DFT results

According to RPBE, a vacant W site in WSi2 [I4/mmm] (remark: the same calculation in r2SCAN missed its lab check on diffusion in compounds; may not be converged with the cell's size) has an activation energy of diffusion, formation plus migration (in the basal plane, stoichiometric crystal at 300 °C) of 7.40 eV and an activation energy of diffusion, formation plus migration (along c, stoichiometric crystal at 300 °C) of 8.80 eV.